Calculated properties

## AlN(10-10) fully covered with Al-OH and N-H groups (one OH per top Al, one H per top N), Al atom (bonded to 2 C and Cl, and to O of the surface) of intact adsorbed AlMe2Cl, surface coverage 1.08 nm⁻²
HSE06 ΔSCF on r2SCAN+rVV10 geometries results
remark: its lab check passed, but had no case like this; the surface is metastable, as it has a lower form
Al 2p3/2 binding energy shift relative to the substrate peak: -0.41 eV